Na2GaAlO4 (I-4, tetragonal)
functional: HSE06+BSE
index of refraction at 589 nm (excitons included): 1.789